First-principles data

compound	symmetry	theory	result
Na2Si3O7	Cmc21	r²SCAN+rVV10	density ρ 2.47 g/cm³; signed distance to the hull of all other phases (positive above) 13 meV atom⁻¹; atomization energy per atom 5.87 eV atom⁻¹
hexagonal Mg$_{2}$ZnBN$_{3}$	P6$_{3}$/mmc	r²SCAN+rVV10 with independent particles and HSE06's gap, at long wavelengths	static birefringence Δn (IPA) 0.061; zero-frequency IPA refractive index n(0) 2.03